Computed values

r2SCAN predicts that the Eu-Ir-Ga compound Eu2IrGa3 (space group P63/mmc, hexagonal) has an imaginary part of the dielectric constant due to interband transitions at 3 eV of 13 and an imaginary part of the dielectric constant due to interband transitions at 5 eV of 7.9.